DFT results

We ran optB86b-vdW on r2SCAN geometries on dissolved Co in pentatitanium trisilicide (P63/mcm) (rich limits set by the pure elements or spontaneous vacancies, ignoring other compounds) (remark: the same calculation in r2SCAN missed its lab check) and found that its equilibrium activation energy Q for diffusion via Ti vacancies in the Ti-rich limit, measured from its lowest-energy site is 6.30 eV and its equilibrium activation energy Q for diffusion via Ti vacancies in the Si-rich limit, measured from its lowest-energy site is 4.05 eV.
When dissolved W in dititanium nitride (P42/mnm) (rich limits set by the pure elements or spontaneous vacancies, ignoring other compounds) is calculated with PBEsol on r2SCAN geometries (remark: the same calculation in r2SCAN missed its lab check), the equilibrium activation energy Q for diffusion via Ti vacancies in the Ti-rich limit, measured from its lowest-energy site is 7.42 eV and the equilibrium activation energy Q for diffusion via Ti vacancies in the N-rich limit, measured from its lowest-energy site is 5.21 eV.
When dissolved Hf in titanium disilicide (Fddd) (rich limits set by the pure elements or spontaneous vacancies, ignoring other compounds) is calculated with PBEsol on r2SCAN geometries (remark: the same calculation in r2SCAN missed its lab check; this route is in doubt), the equilibrium activation energy Q for diffusion via Ti vacancies in the Ti-rich limit, measured from its lowest-energy site is 8.08 eV and the equilibrium activation energy Q for diffusion via Ti vacancies in the Si-rich limit, measured from its lowest-energy site is 6.08 eV.
When dissolved W in RuTi (Pm-3m) (rich limits set by the pure elements or spontaneous vacancies, ignoring other compounds) is calculated with PBEsol on r2SCAN geometries (remark: the same calculation in r2SCAN missed its lab check), the equilibrium activation energy Q for diffusion via Ti vacancies in the Ru-rich limit, measured from its lowest-energy site is 5.70 eV and the equilibrium activation energy Q for diffusion via Ti vacancies in the Ti-rich limit, measured from its lowest-energy site is 9.18 eV.
When dissolved Ag in titanium diboride (P6/mmm) (rich limits set by the pure elements or spontaneous vacancies, ignoring other compounds) is calculated with PBEsol on r2SCAN geometries (remark: the same calculation in r2SCAN missed its lab check; may not be converged with the cell's size; this route is in doubt), the equilibrium activation energy Q for diffusion via Ti vacancies in the Ti-rich limit, measured from its lowest-energy site is 12.01 eV and the equilibrium activation energy Q for diffusion via Ti vacancies in the B-rich limit, measured from its lowest-energy site is 7.39 eV.
When dissolved Co in titanium(III) nitride (Fm-3m) (rich limits set by the pure elements or spontaneous vacancies, ignoring other compounds) is calculated with RPBE on r2SCAN geometries (remark: the same calculation in r2SCAN missed its lab check), the equilibrium activation energy Q for diffusion via Ti vacancies in the Ti-rich limit, measured from its lowest-energy site is 4.48 eV, the equilibrium activation energy Q for diffusion via N vacancies in the Ti-rich limit, measured from its lowest-energy site is 2.38 eV, the equilibrium activation energy Q for diffusion via Ti vacancies in the N-rich limit, measured from its lowest-energy site is 2.72 eV and the equilibrium activation energy Q for diffusion via N vacancies in the N-rich limit, measured from its lowest-energy site is 7.68 eV.
We ran RPBE on r2SCAN geometries on dissolved W in titanium(IV) carbide (Fm-3m) (rich limits set by the pure elements or spontaneous vacancies, ignoring other compounds) (remark: the same calculation in r2SCAN missed its lab check; this route is in doubt) and found that its equilibrium activation energy Q for diffusion via Ti vacancies in the Ti-rich limit, measured from its lowest-energy site is 9.53 eV and its equilibrium activation energy Q for diffusion via Ti vacancies in the C-rich limit, measured from its lowest-energy site is 9.03 eV.